[r2SCAN+rVV10] clean Si(111)-2×2 with adatoms, band of the antisymmetric C-H stretch of CH3 bonded to Si (2 modes per cell) at the reacting site after the step SiH3CH3(g) → SiH2CH3* + H* (at an adatom and the nearest rest atom (bare Si and bare Si)), 1.5 nm² cell (remark: the product may have lower forms): ω_harm (intensity-weighted mean) = 3105 cm-1, Morse estimate of the anharmonic vibrational wave number = 2977 cm-1, harmonic band position after H → D exchange = 2298 cm-1